DFT results

Q: What does PBEsol give for rhombohedral InGa2AlO6 (space group R3, No. 146) (remark: doubtful)?
A: The hole conductivity effective mass (directional harmonic mean) is 1.674 m_e.

Q: What does RPBE+D3+U give for tetragonal Mg2CdZnSe4 (space group P4mm, No. 99) (remark: doubtful: the gap is so narrow that the bands may be inverted)?
A: The hole conductivity effective mass (directional harmonic mean) is 0.404 m_e.

Task: estimate the PBE result for orthorhombic BaPbSn2O6 (space group Amm2, No. 38) (+0.5% biaxial strain in the (001) plane).
Answer: hole conductivity effective mass (directional harmonic mean) 1.432 m_e

Q: What does PBE give for rhombohedral ScGaO3 (space group R32, No. 155) (remark: doubtful)?
A: The hole conductivity effective mass (directional harmonic mean) is 1.447 m_e.

Task: estimate the PBE result for tetragonal LaYAl2O6 (space group P4/mmm, No. 123) (+1.5% shear strain between [110] and [001]) (remark: doubtful).
Answer: hole conductivity effective mass (directional harmonic mean) 0.859 m_e

Task: estimate the PBEsol+D3(BJ) result for cubic ordered Al0.75In0.25N (space group Pm-3m, No. 221) (at 3 GPa) (remark: doubtful).
Answer: hole conductivity effective mass (directional harmonic mean) 0.391 m_e

Q: What does SCAN give for rhombohedral Li6SbBi (space group R-3m, No. 166) (+0.5% biaxial strain in the (0001) plane)?
A: The hole conductivity effective mass (directional harmonic mean) is 0.224 m_e and the average in-plane normal stress (+ tensile, − compressive) is 0.533 GPa.

Task: estimate the PBE result for monoclinic SnGeSi10 (space group Cm, No. 8).
Answer: hole conductivity effective mass (directional harmonic mean) 0.200 m_e

Task: estimate the PBEsol result for tetragonal CdInGaSe4 (space group I-4, No. 82) (-4.5% biaxial strain in the (110) plane, other dimensions held).
Answer: hole conductivity effective mass (directional harmonic mean) 0.184 m_e, elastic strain energy 33.73 meV per atom and average in-plane normal stress (+ tensile, − compressive) -5.087 GPa

Task: estimate the PBEsol result for cubic CdIn2S4.
Answer: hole conductivity effective mass (directional harmonic mean) 0.932 m_e
In the lab, it shows a hole mass of 0.3 m_e.

Q: What does mBJ give for CdZn2S3 (space group P3m1)?
A: The hole conductivity effective mass (directional harmonic mean) is 0.796 m_e.

Q: What does PBE give for rhombohedral ordered Sc0.8In0.2N (space group R-3m, No. 166)?
A: The hole conductivity effective mass (directional harmonic mean) is 0.397 m_e.